Calculated properties

- Fm-3m CoSi2(111) covered by Fm-3m GdSb(100): r2SCAN+rVV10 work per unit area to separate the interface into two free surfaces 1.61 J/m2, shortest interfacial contact distance 2.67 angstrom, ΔΦ (GdSb relative to CoSi2) -1.13 eV
- P63/mmc Ti2AlN(0001) covered by P63/mmc AlTi4N3(0001), lattice match 2: r2SCAN+rVV10 work per unit area to separate the interface into two free surfaces 4.87 J/m2, shortest interfacial contact distance 2.63 angstrom, ΔΦ (AlTi4N3 relative to Ti2AlN) 0.0176 eV
- I4/mmm Sr2ZnN2(001) on P63mc ZnO(11-20): r2SCAN+rVV10 work per unit area to separate the interface into two free surfaces 2.14 J/m2, shortest interfacial contact distance 2.07 angstrom, dipole-induced potential shift at the interface -4.04 eV
- Fm-3m TiN(100) on Pnma GeSe(100): r2SCAN+rVV10 (remark: this method failed a lab check: work of separation) work per unit area to separate the interface into two free surfaces 0.814 J/m2
- P-3m1 CaZn2As2(0001) covered by P63/mmc Sr(0001), lattice match 3: r2SCAN+rVV10 (remark: this method failed a lab check: work of separation) work per unit area to separate the interface into two free surfaces 1.66 J/m2
- Cmce P(010) covered by C2/m Pt3Si(10-1): r2SCAN+rVV10 (remark: this method failed a lab check: work of separation) work per unit area to separate the interface into two free surfaces 1.46 J/m2
- F-43m LiZnP(110) covered by I4/mmm ZrAl3(101): r2SCAN+rVV10 (remark: this method failed a lab check: work of separation) work per unit area to separate the interface into two free surfaces 1.69 J/m2
- P63/mmc AgAlO2(10-10) covered by Fm-3m Ag(110): r2SCAN+rVV10 (remark: this method failed a lab check: work of separation) work per unit area to separate the interface into two free surfaces 1.05 J/m2
- Sn(100)–LiF(001) interface: r2SCAN+rVV10 (remark: this method failed a lab check: a work of adhesion's change between two substrates) reversible work per unit area to separate the interface into two free surfaces 0.290 J/m2, W_adh (upper limit 2 × metal surface energy) 0.285 J/m2, contact angle 121 degrees
- K(110)–Si-terminated Ti3SiC2(0001) interface: r2SCAN+rVV10 reversible work per unit area to separate the interface into two free surfaces 1.28 J/m2, W_adh (upper limit 2 × metal surface energy) 0.265 J/m2, contact angle 0 degrees, film–substrate separation 2.24 angstrom
- Pm-3m NiAl(110) on Pm-3m PrCd(110): r2SCAN+rVV10 work per unit area to separate the interface into two free surfaces 2.29 J/m2, shortest interfacial contact distance 2.65 angstrom, ΔΦ (NiAl relative to PrCd) 1.47 eV
- R-3m BaTiF6(01-12) covered by I-42d SiO2(001), lattice match 3: r2SCAN+rVV10 work per unit area to separate the interface into two free surfaces 1.16 J/m2, shortest interfacial contact distance 1.62 angstrom, dipole-induced potential shift at the interface 1.02 eV
- P42/mnm SnO2(100) covered by R-3m YOF(0001): r2SCAN+rVV10 work per unit area to separate the interface into two free surfaces 1.14 J/m2, shortest interfacial contact distance 2.04 angstrom, dipole-induced potential shift at the interface -1.09 eV
- F-43m CdS(110) covered by F-43m CuI(110): r2SCAN+rVV10 work per unit area to separate the interface into two free surfaces 0.853 J/m2, shortest interfacial contact distance 2.21 angstrom, dipole-induced potential shift at the interface -0.102 eV
- P-3m1 Ge2Sb2Te5(0001) covered by P-3m1 Sb2Te(0001): r2SCAN+rVV10 (remark: this method failed a lab check: work of separation) work per unit area to separate the interface into two free surfaces 0.391 J/m2
- P-4m2 AlInP2(100) [zincblende (110)] on P4mm PbTiO3(100): r2SCAN+rVV10 work per unit area to separate the interface into two free surfaces 1.13 J/m2, shortest interfacial contact distance 1.84 angstrom, dipole-induced potential shift at the interface 1.35 eV